Compound  Symmetry  Method  Result
ZnFeSnO4  P4122  r2SCAN+U  sizes of spin moments (with spin-orbit coupling, Fe) 3.46 μB
Na2CeAu2Se4  C2/m, #12  DFT (r2SCAN)  sizes of spin moments (with spin-orbit coupling, Ce) 0.61 μB
Tl2FeCrF6  I4/mmm  r2SCAN+U  sizes of spin moments (with spin-orbit coupling, Fe) 3.41 μB; sizes of spin moments (with spin-orbit coupling, Cr) 3.11 μB
Mn2Co2NiPtGa2  P-4m2, #115  DFT (r2SCAN)  sizes of spin moments (with spin-orbit coupling, Mn) 3.49 μB; sizes of spin moments (with spin-orbit coupling, Co) 1.42 μB; sizes of spin moments (with spin-orbit coupling, Ni) 0.58 μB; sizes of spin moments (with spin-orbit coupling, Pt) 0.20 μB; net spin moment (with spin-orbit coupling) 10.18 μB per formula unit
NiRhPt  I4mm, #107  DFT (r2SCAN)  sizes of spin moments (with spin-orbit coupling, Ni) 1.03 μB; sizes of spin moments (with spin-orbit coupling, Rh) 0.92 μB; sizes of spin moments (with spin-orbit coupling, Pt) 0.32 μB; net spin moment (with spin-orbit coupling) 2.17 μB per formula unit
Fe5Pd6Pt  Immm, #71  DFT (r2SCAN)  sizes of spin moments (with spin-orbit coupling, Fe) 3.33 μB; sizes of spin moments (with spin-orbit coupling, Pd) 0.37 μB; sizes of spin moments (with spin-orbit coupling, Pt) 0.37 μB; net spin moment (with spin-orbit coupling) 18.51 μB per formula unit
MnAu8Zn5  I-4  DFT (r2SCAN)  sizes of spin moments (with spin-orbit coupling, Mn) 4.19 μB
Rb3PuV2O8  P-3m1  r2SCAN+U  sizes of spin moments (with spin-orbit coupling, Pu) 4.19 μB; net spin moment (with spin-orbit coupling) 4.85 μB per formula unit